{"formula": "CsPd₂P₂", "sg": "Cmcm", "xc": "r2SCAN", "formation energy from the elements [eV atom⁻¹]": -0.61}